Q: What does r²SCAN give for LaYRhPd in Amm2?
A: The permittivity at 633 nm (ε1) is 2.0 and the permittivity at 633 nm (ε2) is 21.

Task: estimate the r²SCAN result for Mg$_{2}$Zn$_{2}$In$_{3}$ in Cmmm.
Answer: permittivity at 633 nm (ε1) -33 and permittivity at 633 nm (ε2) 26

Task: estimate the r²SCAN result for Sr$_{2}$Pt$_{4}$SnGe$_{3}$ in P$\bar{4}$m2.
Answer: permittivity at 633 nm (ε1) -9.4 and permittivity at 633 nm (ε2) 14

Q: What does r²SCAN give for ZrCu$_{2}$Zn$_{9}$ in I4$_{1}$/amd?
A: The permittivity at 633 nm (ε1) is -0.22 and the permittivity at 633 nm (ε2) is 28.

Task: estimate the r2SCAN+U+rVV10 result for K$_{3}$Cu$_{2}$Br$_{7}$ in I4/mmm.
Answer: permittivity at 633 nm (ε1) 0.43 and permittivity at 633 nm (ε2) 1.1

Task: estimate the r²SCAN result for Ti$_{2}$MoIn in P4/mmm.
Answer: permittivity at 633 nm (ε1) 14 and permittivity at 633 nm (ε2) 27

Task: estimate the r²SCAN result for TaNiPd$_{6}$ in I4/mmm.
Answer: permittivity at 633 nm (ε1) -9.9 and permittivity at 633 nm (ε2) 36

Task: estimate the r²SCAN result for Hf$_{2}$Pt$_{3}$Ag in P4mm.
Answer: permittivity at 633 nm (ε1) 8.5 and permittivity at 633 nm (ε2) 7.4

Q: What does r²SCAN give for BaAu2AlGe in P4/nmm?
A: The permittivity at 633 nm (ε1) is 0.20 and the permittivity at 633 nm (ε2) is 16.

Task: estimate the r²SCAN result for NbW$_{2}$Mo$_{3}$ in Imma.
Answer: permittivity at 633 nm (ε1) -1.3 and permittivity at 633 nm (ε2) 28

Q: What does r2SCAN+rVV10 give for BaAu$_{2}$BiSb in P2$_{1}$/m?
A: The permittivity at 633 nm (ε1) is 0.52 and the permittivity at 633 nm (ε2) is 17.

Q: What does r²SCAN give for HfTa$_{3}$C$_{2}$ in P$\bar{3}$m1?
A: The permittivity at 633 nm (ε1) is 5.6 and the permittivity at 633 nm (ε2) is 19.